Calculated properties

| compound | symmetry | theory | result |
|---|---|---|---|
| Lu3Y13O24 (lutetium yttrium oxide) | C2, monoclinic | DFT-r2SCAN | powder d 0.18 pm/V; largest d with pump and harmonic polarised alike 0.26 pm/V; Miller ratio 0.008 pm/V |
| As2Se2S | R3m | DFT-r2SCAN | powder d 267 pm/V; largest d with pump and harmonic polarised alike 386 pm/V; Miller ratio 0.020 pm/V |
| Sr2MgSbAs | Cmc21 | DFT-r2SCAN | powder d 4.63 pm/V; largest d with pump and harmonic polarised alike 8.03 pm/V; Miller ratio 0.014 pm/V |
| Zn2SiSe4 | I-42m, tetragonal | DFT-r2SCAN | powder d 20.4 pm/V; largest d with pump and harmonic polarised alike 27.9 pm/V; Miller ratio 0.151 pm/V |
| CsHoSiS4 | P212121, orthorhombic | DFT-r2SCAN | powder d 0.60 pm/V; largest d with pump and harmonic polarised alike 0.81 pm/V; Miller ratio 0.016 pm/V |
| alpha-CuAlCl4 | - | DFT-r2SCAN | powder d 0.90 pm/V; largest d with pump and harmonic polarised alike 1.23 pm/V; Miller ratio 0.129 pm/V |
| TiP2Se6 | R3 | DFT-r2SCAN | powder d 10.0 pm/V; largest d with pump and harmonic polarised alike 14.3 pm/V; Miller ratio 0.020 pm/V |
| SrGe3S4 | Pm, monoclinic | DFT-r2SCAN | powder d 14.1 pm/V; largest d with pump and harmonic polarised alike 24.1 pm/V; Miller ratio 0.021 pm/V |
| Tl3V5O14 (thallium vanadium oxide) | P31m, trigonal | DFT-r2SCAN | powder d 17.8 pm/V; largest d with pump and harmonic polarised alike 22.1 pm/V; Miller ratio 0.286 pm/V |
| SrAu2F8 | I422 | DFT-r2SCAN | powder d 0.00 pm/V; largest d with pump and harmonic polarised alike 0.00 pm/V |
| Tl2ZnI4 (thallium zinc iodide) | P21, monoclinic | DFT-r2SCAN | powder d 4.49 pm/V; largest d with pump and harmonic polarised alike 9.77 pm/V; Miller ratio 0.073 pm/V |
| Sn(PF6)F | P1, triclinic | DFT-r2SCAN | powder d 0.22 pm/V; largest d with pump and harmonic polarised alike 0.41 pm/V; Miller ratio 0.064 pm/V |
| half-Heusler TiIrAs | F-43m, cubic | DFT-r2SCAN | powder d 153 pm/V; largest d with pump and harmonic polarised alike 210 pm/V; refractive index 4.114; Miller ratio 0.038 pm/V |
| Ca3ZnGe5O14 | P321, trigonal | DFT-r2SCAN | powder d 1.07 pm/V; largest d with pump and harmonic polarised alike 1.55 pm/V; Miller ratio 0.082 pm/V |
| BiGaTeO6 | P312, trigonal | DFT-r2SCAN | powder d 0.77 pm/V; largest d with pump and harmonic polarised alike 1.12 pm/V; Miller ratio 0.016 pm/V |
| Ge2Ta2O7 | Cmc21, orthorhombic | DFT-r2SCAN | powder d 3.57 pm/V; largest d with pump and harmonic polarised alike 5.29 pm/V; Miller ratio 0.045 pm/V |
| NaAg(NO2)2 | Fdd2 | DFT-r2SCAN | powder d 5.55 pm/V; largest d with pump and harmonic polarised alike 9.05 pm/V; Miller ratio 0.921 pm/V |
| InTaO4 | Pnc2 | DFT-r2SCAN | powder d 2.20 pm/V; largest d with pump and harmonic polarised alike 2.80 pm/V; Miller ratio 0.049 pm/V |
| Bi3AsS6 | Cmc21 | DFT-r2SCAN | powder d 63.3 pm/V; largest d with pump and harmonic polarised alike 139 pm/V; Miller ratio 0.055 pm/V |
| Mg2AlSbO6 | R3, rhombohedral | DFT-r2SCAN | powder d 1.04 pm/V; largest d with pump and harmonic polarised alike 1.58 pm/V; Miller ratio 0.077 pm/V |
| C6H12Cl2GeSe2 | Cmc21, orthorhombic | DFT-r2SCAN | powder d 0.95 pm/V; largest d with pump and harmonic polarised alike 1.70 pm/V; Miller ratio 0.049 pm/V |
| ZrSeS | P3m1 | DFT-r2SCAN | powder d 49.6 pm/V; largest d with pump and harmonic polarised alike 73.0 pm/V; Miller ratio 0.080 pm/V |
| Na2ZnSiO4 | Pna21, orthorhombic | DFT-r2SCAN | powder d 0.25 pm/V; largest d with pump and harmonic polarised alike 0.37 pm/V; Miller ratio 0.059 pm/V |
| KHC4O4Cl2 | P1, triclinic | DFT-r2SCAN | powder d 0.31 pm/V; largest d with pump and harmonic polarised alike 0.60 pm/V; Miller ratio 0.067 pm/V |
| NaTlF4 (sodium thallium fluoride) | P3121, trigonal | DFT-r2SCAN | powder d 0.02 pm/V; largest d with pump and harmonic polarised alike 0.03 pm/V; Miller ratio 0.004 pm/V |
| Ba3In4O9 (barium indium oxide) | R32, rhombohedral | DFT-r2SCAN | powder d 0.29 pm/V; largest d with pump and harmonic polarised alike 0.42 pm/V; Miller ratio 0.008 pm/V |
| ZnInGaTe3S | P1, triclinic | DFT-r2SCAN | powder d 58.9 pm/V; largest d with pump and harmonic polarised alike 92.1 pm/V; Miller ratio 0.169 pm/V |
| RhSbTe | P213 | DFT-r2SCAN | powder d 52.3 pm/V; largest d with pump and harmonic polarised alike 71.5 pm/V; refractive index 4.813; Miller ratio 0.005 pm/V |
| Mg3Si4O10(O2) | Cc | DFT-r2SCAN | powder d 0.01 pm/V; largest d with pump and harmonic polarised alike 0.01 pm/V; Miller ratio 0.003 pm/V |
| SrSnSi3O9 | P-6c2, hexagonal | DFT-r2SCAN | powder d 0.39 pm/V; largest d with pump and harmonic polarised alike 0.57 pm/V; Miller ratio 0.078 pm/V |
| ordered Mg0.2Cd0.8S | R3m, rhombohedral | DFT-r2SCAN | powder d 9.29 pm/V; largest d with pump and harmonic polarised alike 12.9 pm/V; Miller ratio 0.137 pm/V |
| Nb2Co2InSb (niobium cobalt indium antimonide) | I-42d, tetragonal | DFT-r2SCAN | powder d 74.4 pm/V; largest d with pump and harmonic polarised alike 102 pm/V; Miller ratio 0.007 pm/V |